Calculated properties

isolated Si adatom on the bare RuAl(110) surface / r²SCAN+rVV10 (remark: not checked against measurements; the program warned about an electronic state; the slab's magnetism may be an artefact) / E_ads (vs. isolated atom, negative = bound) -5.943 eV